initially clean wurtzite ZnO(10$\bar{1}$0) surface after adsorption of 6.0 H atoms per nm², reaction 1/2 H2(g) → H(surface), lateral cell area of 1.34 nm²; HSE06//r²SCAN+rVV10 (remark: not checked against measurements); integral reaction energy at this coverage, averaged from zero coverage: -0.34 eV
splitting of adsorbed Rh(acac)(CO)$_{2}$ into Rh(CH$_{3}$C(O)CHC(CH$_{2}$)O)(CO)$_{2}$* and H* on Rh(211) with a preadsorbed B density of 11.2 per nm², 1.78 nm² cell, acac: acetylacetonate; harmonic transition-state theory on optB88-vdW//rev-vdW-DF2 (remark: the same calculation in rev-vdW-DF2 missed its lab check on clean surfaces' barriers; may be too fast, as any rise to the separated fragments isn't counted); base-10 logarithm of the reactive sticking coefficient at 300 °C: 0.0
amorphous In-Ga-Zn oxide (In:Ga:Zn = 3:2:1), O atom (bonded to 2 In and 1 Ga; 2.77 Å from the defect) at interstitial H (charge -1; as a hydroxyl; nearest metals Ga at 2.4 Å, In at 2.8 Å, In at 3.0 Å, In at 3.2 Å and Ga at 3.2 Å); r2SCAN meta-GGA (remark: not checked against measurements; a learned potential made the glass; it may ionize in a larger cell; metals trap two of the electrons, and in HSE06 such forms are almost never as stable as charge +1; includes a lasting rearrangement of the glass; without the cell's charged background, about 0.2 eV higher per unit of positive charge; with the core hole its sign may differ); initial-state O 1s core-level binding energy shift relative to the O average in the defect-free film: -0.41 eV; initial-state O 1s core-level binding energy shift relative to the same atom in the defect-free structure: -0.20 eV
Br:CdSe in the wurtzite (P6₃mc) structure at [Br] = 4.9×10²⁰ cm⁻³, i.e. 2.78% of the Se sites, neutral dopant repeated periodically, cell clamped at the dopant-free r2SCAN+rVV10 lattice, SO coupling ignored; r2SCAN meta-GGA (remark: not checked against measurements); ΔE$_{VBM}$ (doped minus undoped, host cores aligned): -0.033 eV; valence-band-edge spectral weight after doping: 95 %; fraction of the valence band edge state on bromine: 0.3 %; ΔE$_{CBM}$ (doped minus undoped, host cores aligned): -0.051 eV; fraction of spectral weight preserved at the conduction band edge: 100 %; fraction of the conduction band edge state on bromine: 0.7 %
nickel monosilicide (NiSi) (space group Pnma), hafnium atoms randomly occupying silicon lattice sites, 24% of Si sites, equivalent to 12.0 per 100 total lattice sites, no thermal vibrations, isotropic average; r²SCAN + Kubo-Greenwood on PBEsol geometries (remark: the lattice partly rebuilt itself on relaxing; a cell changed shape, which a film might not allow; not fully relaxed); residual (zero-temperature) resistivity: 211 micro-ohm cm; ρ$_{res}$/c (c = defect concentration): 18 μΩ cm per % of sites
Mo (space group Im-3m), Si-F pair (Si on Mo's site and F off-centre on a vacant Mo site), 108-site supercell, 2.65 Å apart, on lattice sites 2.73 Å apart, sharing no host neighbours, F beside 4 Mo; PBEsol on rescaled r²SCAN geometries (remark: the same calculation in r2SCAN missed its lab check on indium's pairs in Cu and Ag; may include binding to the vacancy beside F); pair binding energy (positive when binding is favorable): 0.328 eV
ruthenium monosilicide (RuSi) (space group Pm$\bar{3}$m), compression ∥ [111], all other σ$_{ij}$ = 0; r2SCAN meta-GGA; transverse strain ε$_{⊥}$ orthogonal to [1$\bar{1}$0] and the load under an applied compressive strain of 0.8%: 0.3 %; transverse strain ε$_{⊥}$ orthogonal to [1$\bar{1}$0] and the load under an applied compressive strain of 2%: 0.8 %; transverse strain ε$_{⊥}$ orthogonal to [1$\bar{1}$0] and the load under an applied compressive strain of 4%: 1.6 %; transverse strain ε$_{⊥}$ orthogonal to [1$\bar{1}$0] and the load under an applied compressive strain of 6%: 2.3 %; transverse strain ε$_{⊥}$ orthogonal to [1$\bar{1}$0] and the load under an applied compressive strain of 8%: 3.0 %; transverse strain ε$_{⊥}$ orthogonal to [1$\bar{1}$0] and the load under an applied compressive strain of 10%: 3.7 %
H interstitial near the Si$_{3}$N$_{4}$/GaN(1$\bar{1}$00) interface, site in a-Si$_{3}$N$_{4}$ at 1.3 Å from interface no. 2, bound to 1 N in the +1 state and to 1 Si in the -1 state; HSE06 hybrid DFT (remark: one site in one model; one charge is only metastable; its depth differs with its charge; this method missed its lab check); defect transition level (+1/-1) above E$_{V}$ of GaN: 3.78 eV; E$_{CBM}$(GaN) − ε(+1/-1): -0.57 eV; (+1/-1) charge transition level above the a-Si$_{3}$N$_{4}$ VBM: 2.78 eV; E$_{CBM}$(a-Si$_{3}$N$_{4}$) − ε(+1/-1): 1.66 eV
the reaction Al(C2H5)2* + CuCl* → Al(C2H5)2Cl* + Cu* on Al/Cu-terminated η2-CuAl(001) (axes b < c < a); rev-vdW-DF2 (remark: this method puts whole depositions too far uphill); surface reaction energy ΔE, each adsorbate in its own cell: 0.05 eV
hydrogen interstitial in a-SnO$_{2}$, q = +1, O–H group with O–Sn = 2.01, 2.22 Å and H···O = 1.75 Å to the next O; r2SCAN meta-GGA (remark: a learned potential made the glass; this method's wavenumbers just missed their lab check); harmonic O–H stretch wavenumber: 3220 cm⁻¹; O-H bond length: 0.990 angstrom; net charge on H by Bader partitioning: 0.63 e
Si-Si oxidation in the SiH(OH)$_{2}$-SiH$_{3}$ silicon cluster model by H$_{2}$SO$_{5}$(aq), 3 further explicit H2O molecules, [etchant] 1 M, preassociated, alternative path, multistep oxidation pathway; PBE0-D3(BJ)/SMD//B3LYP-D4 (remark: this method missed its lab check); effective activation Gibbs energy at 25 °C (maximum rise above the lowest preceding minimum, reactants included): 65.2 kJ/mol
the transition state of the gas-phase silylation WO2Cl2 + Si2Cl6 → WO2(SiCl3)Cl + SiCl4, singlet path; ωB97X-D3(BJ); length of the forming Si–Cl bond: 2.42 angstrom; Mayer bond index for the forming Si-Cl bond: 0.57